DFT results

Crystal; Symmetry; System; Theory; Density of states within about 0.4 eV of the Fermi energy [states/eV per atom]
Ni₄PdPt₃Si₈; Pm; P = 5 GPa; RPBE; 0.274